Computed values

Within LDA, alpha-ScHO2(010) surface in Pnma (8.1-Å-thick slab) is found to have an electron affinity of 2.1 eV. In3GaN4(010) surface in Cm (3.4-Å-thick slab) was studied in PBEsol, where its electron affinity equals 4.2 eV. LuScNi2Sb2(11-20) surface in R3m (8.6-Å-thick slab) was studied in PBE, where its electron affinity equals 3.6 eV. LaY2LuO6(11-20) surface in P3m1 (3.7-Å-thick slab) was studied in PBEsol, where its electron affinity equals 1.7 eV. A free-standing 2D crystal of AuBr was studied in HSE06, where its electron affinity equals 2.9 eV. Within PBE, a free-standing 2D crystal of Sn2Se3S is found to have an electron affinity of 5.2 eV. Within PBE, the (110) surface of SiO2 in I-4 (6.3 Å film) is found to have an electron affinity of 4.7 eV. Experimentally, SiO2 (amorphous) has an electron affinity of 0.9 eV (300 K, approximate). The (110) surface of 3C-SiC in F-43m (4.6 Å film, hydrogen-capped) was studied in LDA, where its electron affinity equals 2.8 eV.